Simulation summary

Crystal & Space group & Case & Functional & Remark & Result \\
\hline
Sr4O3F2 & C2/m & - & r2SCAN & - & highest polar longitudinal frequency 471 cm-1 \\
Dy₂SrO₄ & No. 62 & temperature: 600 K & r2SCAN & - & frequency below which heat is carried in 100 nm grains (50%) 70 cm-1; frequency below which heat is carried in 100 nm grains (90%) 162 cm-1 \\
Cr₄FeMgO₈ & No. 8 & - & r²SCAN+U and HSE06 & signs depend on the cell's orientation & piezoelectric strain coefficient (d11) 0.3 pC/N; piezoelectric strain coefficient (d12) 0.4 pC/N; piezoelectric strain coefficient (d13) -0.7 pC/N; piezoelectric strain coefficient (d15) -0.4 pC/N; piezoelectric strain coefficient (d24) -1.5 pC/N; piezoelectric strain coefficient (d26) -2.6 pC/N \\
LaZn4 & Cmcm & - & r2SCAN & - & resistivity rise at 300 K 0.35 % per K; resistivity at 77 K 9.3 μΩ cm; resistivity of 8nm wire along best of three axes at 300 K 51 μΩ cm; current weighted mean free path at 300 K 4.6 nm; Drude lifetime at 300 K 7.2 fs; electronic thermal conductivity by Wiedemann Franz at 300 K 16 W/(m K) \\